Computed values

| crystal | symmetry | system | theory | remark | result | lab value |
|---|---|---|---|---|---|---|
| AgNb$_3$ | P2/m, No. 10 | - | GGA-PBEsol | - | computed band-gap energy 0.00 eV | AgNb3 (phase not stated): band gap = 0 eV (a metal, no gap) |
| LiAgSb$_2$Br$_{12}$ | R$\bar{3}$m, No. 166 | at a pressure of 5 GPa | PET-MAD-S 1.6 (machine-learned potential) | - | cell volume per atom 32.7 Å³ per atom | - |
| defect chalcopyrite In$_2$ZnSe$_4$ | - | - | GGA-PBEsol | - | computed minimum direct band gap 0.909 eV | smallest direct gap = 1.82 eV (thiogallate, 300 K, optical) |
| GeSi$_2$N$_4$ | P2$_1$/m, No. 11 | (100) plane strained biaxially by +0.5% | GFN1-xTB (tight binding) | - | cell volume per atom 11.9 Å³ per atom | - |
| wurtzite InAs | - | uniaxially strained by -1% along [1$\bar{1}$00] | GFN1-xTB (tight binding) | - | lowest zone-center optical phonon frequency (negative if imaginary) 12.29 cm⁻¹ | - |
| CePdSn | F-43m | - | WC | - | computed band-gap energy 0.18 eV | - |
| K5AgS3 | P-62m | +3% biaxial strain in the (0001) plane, other dimensions held | GGA-PBE | - | computed minimum direct band gap 1.153 eV | - |
| ZrHfO$_4$ | Pmmn, No. 59 | at a pressure of 1.5 GPa | GGA-PBE | - | m$_e$* 0.91 m0 | - |
| ZrNb7 | P2/m | - | GFN1-xTB (tight binding) | doubtful: it relaxed to a cell whose proportions differ from the given one's by over 8% | Hill shear modulus 28.48 GPa; Young's modulus (Voigt–Reuss–Hill average) 75.65 GPa | - |
| TaInPb$_2$O$_6$ | P4/mmm, No. 123 | - | r²SCAN+rVV10 | - | lowest zone-center optical phonon frequency (negative if imaginary) -167.0 cm⁻¹ | - |
| PdAuSn8 | C222 | -1.5% biaxial strain in the (001) plane | r²SCAN | - | maximum distance from Pd to its first-shell neighbors 2.807 Å; ε$_{zz}$ (z normal to the (001) plane) 1.061 % | - |
| HgCd$_2$Te$_3$ | Imm2, No. 44 | - | SevenNet-0 (machine-learned potential) | - | cell volume per atom 36.6 Å³ per atom | - |
| In$_4$PAs$_3$ | P3m1, No. 156 | - | SevenNet-0 (machine-learned potential) | - | cell volume per atom 28.7 Å³ per atom | - |
| Sb2SSeTe | - | nanosheet | HSE06@PBE | - | computed band-gap energy 1.39 eV | - |
| MoNbSe$_2$Te$_2$ | P$\bar{6}$m2, No. 187 | - | optB88-vdW | without LO-TO splitting | highest Γ-point phonon frequency 273 cm⁻¹ | - |
| B19 IrW | Pmma, No. 51 | +2.25% shear deformation between [001] and [010] | LAK | - | density of states within about 0.2 eV of the Fermi energy 0.576 states/eV per atom; average Fermi velocity 5.925 10⁵ m/s | - |
| Li2SbOF5 | P31 | -0.8% biaxial strain in the (0001) plane | GGA-PBE | - | ε$_{zz}$ (z normal to the (0001) plane) 0.362 % | - |
| VMo$_2$WSe$_8$ | P$\bar{6}$m2, No. 187 | biaxially strained by +1.5% in the (0001) plane, cell otherwise fixed | rVV10 | - | density of states within about 0.4 eV of the Fermi energy 0.170 states/eV per atom; DOS spin polarization near E$_F$ -26.21 %; highest spin moment of any atom 0.842 Bohr magnetons | - |
| Ge$_3$Si$_3$N$_8$ | R3, No. 146 | +1.5% [0001] uniaxial strain, lateral dimensions fixed | GGA-PBE | - | mean nearest-neighbor separation 1.780 Å; shortest Si–neighbor distance in the first coordination shell 1.750 Å; maximum distance from Si to its first-shell neighbors 1.802 Å | - |
| Ti$_3$ZrSi$_4$ | Pmm2, No. 25 | - | GGA-PBE | - | cell volume per atom 15.8 Å³ per atom | - |
| LaAlH6 | R-3m | - | DFT-LDA | without LO-TO splitting | highest Γ-point phonon frequency 1635 cm⁻¹ | - |
| Mn$_3$Fe$_{13}$ | P4/mmm, No. 123 | - | LDA (VWN) | - | net spin moment 1.83 μB/atom | - |
| Mg5Hg2SeTe6 | Imm2 | - | PBE+D4 | - | hole effective mass m$_h$* harmonically averaged over directions 0.477 m0 | - |
| KCrS2 | R-3m | - | B3LYP | - | net spin moment 0.75 μB/atom | - |